Computed values

We ran r2SCAN+rVV10 on the (001) facet of titanium tantalum sulfide TiTa5S [P4/nmm, #129] and found that its workfunction is 4.32 eV.

We ran PET-MAD on the (101) facet of thorium rhodium antimonide ThRhSb2 [P4/nmm, #129] and found that its machine learning force field (MLFF) energy of nondissociative N2 adsorption at MLFF-relaxed geometries is -0.65 eV.

When LiCa intermetallic [Pm-3m, #221] is calculated with PBEsol, the mass density is 1.28 g/cm^3 and the Fermi-level density of states is 0.93 per eV per atom.

When Si: the Si(001) surface with 4 O added, structure 056b1c is calculated with PBEsol, the energy relative to the initial configuration is -0.72 eV.

When the (0001) facet of CoBe3Al2 intermetallic [R-3m, #166] is calculated with RPBE (remark: on the Al side of (0001), nearest to Al and Co), the dissociative adsorption barrier of gas-phase H2O (RPBE) is 0.10 eV, the dissociation barrier of adsorbed H2O (RPBE) is 0.43 eV, the transition-state energy E_TS for dissociative adsorption of H2O with the RPBE functional is 0.10 eV and the DFT-RPBE energy of side-by-side H2O dissociation products is -1.19 eV.

When LiGe2N3 [Cmc21, #36] is calculated with r2SCAN, the mass density is 4.86 g/cm^3 and the cohesive energy of the solid is 4.40 eV atom⁻¹.

We ran vdW-DF-cx on BaGeCl4 [C2/c] and found that its mass density is 3.47 g/cm^3 and its decomposition energy ΔE_d (compound minus competing phases) is 16 meV atom⁻¹.

When the (100) facet of cesium thallium fluoride CsTl2F3 [P21/m, #11] is calculated with r2SCAN+rVV10, the E_vac − E_VBM is 5.59 eV.

As measured, ZnO (P63mc) has a formation enthalpy of -350.5 kJ/mol (hexagonal, 298 K). When zincite (ZnO) is calculated with HSE06, the formation energy per atom is -1.54 eV atom⁻¹.

We ran r2SCAN+rVV10 on SrPo [Fm-3m] and found that its formation energy per atom is -1.76 eV atom⁻¹.

When the (010) facet of barium lanthanum rhodium silicide BaLaRh2Si2 [Pmma, #51] is calculated with r2SCAN+rVV10 (remark: perhaps lowered by a distortion), the surface energy per unit area is 0.24 J m⁻².

When TlOCl [Pmmn, #59] is calculated with r2SCAN, the high-frequency dielectric constant ε_∞ (r2SCAN) is 4.66.

We ran r2SCAN on Pd2InAl intermetallic [P21, #4] and found that its formation energy per atom is -0.71 eV atom⁻¹.

When TiCoGa4Ge [P4/mmm] is calculated with BEEF-vdW, the formation energy per atom is -0.20 eV atom⁻¹.

When ScOs2SiC [Cmcm, #63] is calculated with r2SCAN, the V/N is 14.4 Å^3/atom.

When Y3Ni2PdTl3 intermetallic [P-62m, #189] (species: H2) is calculated with r2SCAN, the energy release (−ΔE) on reactive uptake of H2 is 1.55 eV per molecule and the H2 uptake by weight in the first reaction step is 0.05 %.

We ran r2SCAN on Th3P4-type La3S4 and found that its magnetic moment per atom is 0.00 μB/atom.

We ran HSE06 on the Si-polar (111) surface of zinc-blende SiC with a mixed monolayer (⅓ OCH3, ⅔ H) under an applied strain of +1% and found that its ionisation potential is 5.53 eV and its electron affinity χ is 3.37 eV.

When the strontium ruthenium germanide SrRu2Ge2 [I4/mmm, #139] is calculated with r2SCAN, the V/N is 19.3 Å^3/atom.

When the barium palladium fluoride Ba2PdF6 [Cmce, #64] is calculated with HSE06, the calculated E_g^dir is 4.03 eV.

When the potassium barium telluride K2BaTe2 [P-3m1, #164] is calculated with r2SCAN+rVV10, the magnetic moment per atom is 0.00 μB/atom.

When ZnTe with 1% CdTe, doped with 10^17.5 cm⁻³ As, grown at 950 °C with anion share 0.5 is calculated with r2SCAN, the log₁₀ of the hole density in cm⁻³ is 18.45 and the supersaturation of the dopant is -1.04 eV.

We ran HSE06 on the potassium tungsten oxide K2WO4 [C2/m, #12] and found that its calculated E_g^dir is 6.40 eV.

We ran r2SCAN on Tb2Co2Al intermetallic [Immm, #71] and found that its V/N is 18.8 Å^3/atom.